DFT results

Formula & System & Method & Remark & Initial-state O 1s binding-energy shift (relative to its element's mean in the defect-free film) [eV] & Initial-state O 1s binding-energy shift (relative to the same atom without the defect) [eV] \\
\hline
InGaZnO$_{4}$ in a low-density amorphous state at 4.75 g/cm³ & O atom (bonded to 2 Ga and 1 Zn; 2.87 Å from the defect) at an O vacancy (charge +2; the missing O was bonded to 1 In and 2 Zn; nearest metals In at 2.3 Å, Zn at 2.5 Å, Zn at 2.8 Å, Ga at 3.2 Å and Ga at 3.4 Å) & DFT (r2SCAN) & not checked against measurements; a learned potential made the glass; without the cell's charged background, about 0.2 eV higher per unit of positive charge; with the core hole its sign may differ & 1.10 & 1.05 \\